DFT results

r2SCAN+rVV10 with HSE06 band edges gives B substituting for S in 2H-tungsten disulfide (space group P63/mmc, #194) (in the growth that favours it most, with chemical potentials relative to the elements of -0.2 eV for B and -1.02 eV for S) (remark: not checked against measurements) a formation energy (charge -1, Fermi level at VBM) of 3.66 eV and a midgap formation energy of 2.87 eV.

HSE06 ΔSCF on r2SCAN+rVV10 geometries gives amorphous HfO2 bearing 6.7 OH groups per square nanometer (remark: its lab check passed, but had no case like this; one small patch, and a learned potential made the glass) an O 1s binding energy (interior line, about 6 Å deep, referenced to the vacuum level, calibrated to one measured line) of 534.35 eV.

r2SCAN+rVV10 gives a freestanding Hf0.5Zr0.5O2 membrane with (011) faces and 8 cation layers, derived from the polar oIII polymorph (Pca2_1) (polar axis c, Hf and Zr in alternate planes, with 1 NH3 taken up on each face per 37 Å² cell) (remark: not checked against measurements; it may have no barrier to the lower form; only metastable) a cation interlayer distance d_7,8, counted from the positive polar face of 1.576 Å.

r2SCAN-D4//ωB97X-D3(BJ) predicts that the gas-phase dissociative electron attachment e⁻ + V(OMe) → V + OCH3⁻ (remark: not checked against measurements; a ground state's spin is unsure) has a minimum energy thermochemically required for the reaction at 0 K of 2.98 eV.

transition-state theory on ωB97M(2)//PBE0-D3(BJ) predicts that the gas-phase reaction InCl2(NMe2) → InHCl2 + MeN=CH2 (remark: not checked against measurements) has a log10 of the first-order rate coefficient at the high-pressure limit, in s⁻¹, at 200 °C of -5.2, a log10 of the first-order rate coefficient at the high-pressure limit, in s⁻¹, at 300 °C of -1.9 and a log10 of the first-order rate coefficient at the high-pressure limit, in s⁻¹, at 400 °C of 0.4.

transition-state theory on PBE0-D3(BJ) predicts that the gas-phase reaction Ru(MeCp)(dmpd) + NH3 → Ru(MeCp)(NH2) + Hdmpd (dmpd: 2,4-dimethylpentadienyl) (remark: not checked against measurements; the saddle lies below the separated products; the barrier from the reactants' complex may be much higher) has a log10 of the reaction frequency per molecule (s⁻¹) in 100 Pa of co-reactant at 200 °C of -13.3, a log10 of the reaction frequency per molecule (s⁻¹) in 100 Pa of co-reactant at 300 °C of -9.2 and a log10 of the reaction frequency per molecule (s⁻¹) in 100 Pa of co-reactant at 400 °C of -6.4.

r2SCAN meta-GGA predicts that lithium tantalate (LiTaO3) (space group R3c, #161) (LiNbO3-type structure, in tension along [10-11], other stresses relaxed) has a strain perpendicular to both the pulling direction and [-12-10] at 12.5% axial extension of -0.6 %.

optB88-vdW//r2SCAN+rVV10 predicts that N,N-dimethylaniline adsorbed on amorphous Si3N4 with 4.3 NH2 and 4.3 NH per nm² (1.16 nm² cell) (remark: not checked against measurements; one patch of a glass that a learned potential made; the reference surface relaxed to a lower form; the slab has a lower form) has an adsorption energy for molecular (undissociated) adsorption, negative if favourable of -0.93 eV.

B2GP-PLYP-D3(BJ)//ωB97X-D3(BJ) predicts that gaseous HfBr (name: hafnium monobromide) (remark: not checked against measurements; includes a large, rough spin-orbit shift; spin-contaminated) has a VIE of 6.99 eV and an adiabatic ionisation potential (AIP) of 6.88 eV.

optB88-vdW//rev-vdW-DF2 predicts that H2O adsorbed on Mo/Si-terminated tetragonal MoSi2(110) (remark: the same calculation in rev-vdW-DF2 missed its lab check on binding energies) has an adsorption free energy in the harmonic approximation at 200 °C and 10 Pa of 0.36 eV, an adsorption free energy in the harmonic approximation at 300 °C and 10 Pa of 0.57 eV and an adsorption free energy in the harmonic approximation at 400 °C and 10 Pa of 0.78 eV.

LAK ΔSCF on r2SCAN geometries gives amorphous In-Ga-Zn-O (In:Ga:Zn = 5:1:6) (defect-free) (remark: such values missed their lab check; a learned potential made the glass) a change in the mean binding-energy difference O 1s less In 3d (relative to crystalline In2O3, highest of 4 quenched samples) of -0.01 eV, a sample-to-sample variation (1σ) of the shift in the average O 1s minus In 3d binding-energy separation for 4 quenched samples of 0.03 eV, a change in the mean binding-energy difference O 1s less Zn 2p (relative to crystalline ZnO, mean over 4 quenched samples) of -0.45 eV, a change in the mean binding-energy difference O 1s less Zn 2p (relative to crystalline ZnO, lowest of 4 quenched samples) of -0.50 eV, a change in the mean binding-energy difference O 1s less Zn 2p (relative to crystalline ZnO, highest of 4 quenched samples) of -0.36 eV and a sample-to-sample variation (1σ) of the shift in the average O 1s minus Zn 2p binding-energy separation for 4 quenched samples of 0.06 eV.

PBE0-D3(BJ) on r2SCAN+rVV10 geometries gives the reaction Si-OH + H2O → Si-OH + H2O of one molecule with one Si-OH bond in amorphous SiO2 (OH/Si = 1/6, modeled as Si36O75H6) (mean over 3 typical bonds) (remark: barely checked against measurements; the glass is a bond-switching model; probably about 0.2 eV too low, to judge by coupled cluster on molecules; at some sites it includes the molecule's move from another atom, where it may react more easily) an ETS − E(lowest state of the molecule beside the bond) of 1.26 eV.

ωB97M-V//ωB97X-D3(BJ) predicts that the gas-phase dissociative ionization e⁻ + AlH2(NHtBu) → AlH(NHtBu)⁺ + H + 2 e⁻ (remark: not checked against measurements) has a minimum energy thermochemically required for the reaction at 0 K of 9.75 eV.

HSE06 hybrid DFT predicts that an O vacancy (charge +1; the missing O was bonded to 1 In, 1 Ga and 1 Zn; nearest metals In at 1.5 Å, Zn at 2.1 Å, Zn at 2.8 Å, Ga at 3.2 Å and Ga at 3.4 Å) in amorphous In-Ga-Zn oxide (In:Ga:Zn = 4:2:3) (remark: not checked against measurements; a learned potential made the glass) has a ΔE vs. the mean of the q+1 and q−1 charge states (state q never stable if ΔE > 0) of 0.63 eV.

transition-state theory on rev-vdW-DF2//r2SCAN+rVV10 gives bis(ethylcyclopentadienyl)ruthenium adsorbed on a full inhibitor layer of trimethoxy(phenyl)silane (bound by SiPh(OMe)3 + H* → SiC8H11O2* + CH4O; 2.1 per nm²), less one molecule per cell, on amorphous SiO2 surface bearing 4.1 OH groups per nm² (1.45 nm² cell, gas at 10 Pa) (remark: not checked against measurements; one patch of a glass that a learned potential made; the reference layer relaxed to a lower form; the slab has a lower form; with estimated vibrations) a log₁₀ of the equilibrium fractional surface coverage of the undissociated molecule at 250 °C, reactions excluded of -6.9.

HSE06 hybrid DFT predicts that Pt on a lattice site in germanium (Ge) (net spin 0 μB at charge 0 and 1 μB at charge -1) (remark: the spin is unsure) has a configuration-coordinate difference ΔQ between the q = 0 and q = -1 equilibrium geometries of 5.73 amu^½ Å and a maximum atomic displacement between charge states 0 and -1 of 0.21 Å.

LAK on r2SCAN geometries gives an In atom (neighbours O at 2.10, 2.18, 2.32 and 2.35 Å; H at 2.04 Å; nearest metal Ga at 2.95 Å; 1.84 Å from the defect) at an O vacancy holding one H (charge 0; as H on metal; the missing O was bonded to 1 In, 1 Ga and 1 Zn; nearest metals Ga at 1.7 Å, In at 1.8 Å, Zn at 2.1 Å, Ga at 3.5 Å and Zn at 3.6 Å) in amorphous In-Ga-Zn-O (In:Ga:Zn = 1:4:1) (remark: a learned potential made the glass; it may ionize in a larger cell; this form is never the stable one in HSE06) a Ns↑ − Ns↓ in the atom's PAW sphere of 0.056 electrons, a spin-up minus spin-down p occupancy of the atom's PAW sphere of 0.045 electrons and a nd↑ − nd↓ in the atom's PAW sphere of 0.008 electrons.

LAK ΔSCF on r2SCAN geometries gives the metal atom (of those within 4 Å) whose 1s level changes most at an O vacancy (charge +2) in amorphous In-Ga-Zn-O (In:Ga:Zn = 1:2:1) (remark: not checked against measurements; a learned potential made the glass; without the cell's charged background, about 0.2 eV higher per unit of positive charge; some sites include a lasting rearrangement of the glass) a Ga 2p BE shift vs. the defect-free film's Ga mean (average of 7 Ga sites) of 0.62 eV, a lowest Ga 2p chemical shift from the mean gallium binding energy in the defect-free film (7 sites where the atom is gallium) of 0.17 eV, a highest Ga 2p core-level shift among 7 Ga sites, relative to the mean Ga 2p binding energy of the defect-free film of 1.13 eV, an In 3d BE shift vs. the defect-free film's In mean (average of 4 In sites) of 0.16 eV, a lowest In 3d chemical shift from the mean indium binding energy in the defect-free film (4 sites where the atom is indium) of -0.13 eV and a highest In 3d core-level shift among 4 In sites, relative to the mean In 3d binding energy of the defect-free film of 0.79 eV.

ωB97M-V/SMD//B3LYP-D4 with no outer waters predicts that [Ni(CO3)(H2O)4] in water (distorted octahedral, triplet, ligand bound by 2 O; ligand, in any protonation state: carbonate) has an IAO charge on Ni of 1.37 e, an IAO fragment charge of the CO3 ligand of -1.72 e, an average net charge per water ligand from IAO population analysis of 0.09 e, a q_IAO(most positive H) of 0.434 e and a spin population at the Ni center of 1.75.

r2SCAN+rVV10 predicts that the reaction MoCl5 → MoCl4* + Cl* on amorphous MoO3 surface bearing 4.1 OH groups per square nanometer, a model of the native oxide on Mo metal (1.46 nm² cell) (remark: this method missed its lab check on barriers; from a constrained structure, not a true saddle; one patch of a glass that a learned potential made) has a ΔE‡ (from the adsorbed state) of 0.36 eV and an ETS relative to the separated reactants of -0.78 eV.

r2SCAN ΔSCF on r2SCAN+rVV10 geometries gives a C atom (bonded to 3 H and In; C-In 2.18 Å) of intact adsorbed (3-dimethylaminopropyl)dimethylindium on clean amorphous InGaZnO4 surface (coverage 0.86 per nm²) (remark: its lab check passed, but had no case like this; one small patch, and a learned potential made the glass; partly dissociated, with a bond stretched by over 18%; at best metastable, as a reacted form is lower) a C 1s core ionization energy (relative to the vacuum level of the surface with no adsorbate, calibrated using one experimental peak) of 290.27 eV.

HSE06 hybrid DFT gives the oxygen vacancy complexed with hydrogen in the vicinity of the interface of amorphous Al2O3 with bixbyite-type In2O3(001) (0.1 Å into the amorphous Al2O3 from interface 1) (remark: one site in one model; includes a wider rearrangement of the stack; the passivant doesn't stay bonded at the defect; not checked against measurements) a binding energy Eb referenced to an isolated H atom, positive for a bound state, with the defect charge unchanged at +1 of 3.22 eV.

HSE06 hybrid DFT predicts that Si on Al's site in AlSb (space group F-43m) (charge +1) has a direction-independent on-site spring constant k of silicon of 10.4 eV/Å².

harmonic transition-state theory on rev-vdW-DF2 predicts that the formation of Ir(CH3C(O)CC(CH3)O)(acac)* and H* from Ir(acac)2* on Ir(111) (acac: acetylacetonate) (remark: this method missed its lab check on barriers) has a base-10 logarithm of the forward reaction rate constant in s⁻¹ at 200 °C of 8.1, a base-10 logarithm of the forward reaction rate constant in s⁻¹ at 300 °C of 8.8, a base-10 logarithm of the forward reaction rate constant in s⁻¹ at 400 °C of 9.3 and a log₁₀(k_−1/s⁻¹), reverse step, per site with θ = 1 for each reacting adsorbate, T = 300 °C of 1.0.

rev-vdW-DF2 predicts that one Li atom on free-standing monolayer 1H-NbS2 with two S vacancies, one in each face and as close as they can be (where it lands) has a Bader charge of Li of 0.90 e, a Hirshfeld spin moment of Li of 0.00 μ_B, a total spin moment M_tot of 0 μ_B, a shortest Li–S interatomic distance of 2.39 Å and a shortest Li–Nb interatomic distance of 3.04 Å.

HSE06 on r2SCAN geometries gives a Zn atom (neighbours O at 1.94, 1.98, 1.99 and 2.14 Å; nearest metal Zn at 2.78 Å; 3.58 Å from the defect) at an O vacancy (charge +2; the missing O was bonded to 1 In, 1 Ga and 2 Zn; nearest metals Ga at 1.9 Å, In at 2.4 Å, Zn at 2.4 Å, Zn at 2.9 Å and Zn at 3.0 Å) in amorphous In-Ga-Zn oxide (In:Ga:Zn = 3:1:2) (remark: such values missed their lab check; a learned potential made the glass; includes a lasting rearrangement of the glass; the sign means little, as η is near 1) a ⁶⁷Zn quadrupole coupling constant (C_Q) of 24.3 MHz and an electric-field-gradient (EFG) asymmetry η of 0.98.

ωB97M-V/SMD//B3LYP-D4 gives aqueous Si(CH3)2(OSi(CH3)3)-OSi(CH3)3 (before any attack on the bond shown by the dash) a Wiberg bond index of the Si–O bond to the leaving group of 0.74, an IAO net charge q(Si) of the central atom of 1.71 e, an intrinsic atomic orbital (IAO) charge of the departing oxygen of -1.00 e, an E_HOMO of -9.919 eV and an energy of the lowest unoccupied molecular orbital (which may be diffuse) of 0.981 eV.

LAK on r2SCAN geometries gives an O atom (bonded to 3 In and 1 Ga at 1.88 to 2.45 Å) in amorphous In-Ga-Zn-O (In:Ga:Zn = 2:1:1) (defect-free, quenched sample 3) (remark: such values missed their lab check; a learned potential made the glass) an electric quadrupole coupling constant C_Q of the O-17 nucleus of 2.55 MHz.

ωB97M-V//ωB97X-D3(BJ) predicts that gaseous Zr(OEt)2 (name: diethoxozirconium) (remark: a ground state's spin is unsure; spin-contaminated) has a spin multiplicity of the ground state of 1.

r2SCAN+rVV10 gives the etch step *TiF + *F → TiF2(g) (the Ti is an adatom, and takes F from the terrace) on Ti(0001) with 0.8 F per nm² on its terrace (1.19 nm² cell) (remark: r2SCAN+rVV10's magnetism here may be an artefact; the open-shell product is less sure) a ZPE(separated products) − ZPE(reactants) of -0.06 eV.

rev-vdW-DF2 predicts that the decomposition of surface-bound C2H6 to 2 surface-bound CH3 fragments on the Ru(10-11) facet (remark: this method missed its lab check; only an estimate, as no saddle converged) has a barrier height from the adsorbed reactant to the transition state of 1.75 eV and a transition-state energy referenced to the vapour-phase reactant of 1.40 eV.

PBE0-D3(BJ)/SMD//B3LYP-D4 predicts that hydrolytic cleavage of the silicon–carbon bond in SiF3-CH2CH2SiH3 (a molecular model for SiC or SiCO) by liquid water (3 further explicit waters, in pure water, associative path) (remark: this method missed its lab check) has a Gibbs free energy of association of the separated reactants into the reactant complex at 25 °C of 22.2 kJ mol⁻¹, a first transition-state Gibbs energy referenced to infinitely separated reactants (silicon–oxygen bond formation and 2 hydrogen transfers, 25 °C) of 55.7 kJ mol⁻¹, a ΔG of the adduct intermediate with respect to the separate reactants at 25 °C of 32.3 kJ mol⁻¹, a Gibbs free energy of TS2 (Si–C bond cleavage with 3 H transfers) relative to the separated reactants at 25 °C of 141.8 kJ mol⁻¹ and a free energy of the product complex with respect to the isolated reactants at 25 °C of -56.3 kJ mol⁻¹.